- Cs2Rb2OBr2 (I4/mmm, tetragonal): optB88-vdW K0 20 GPa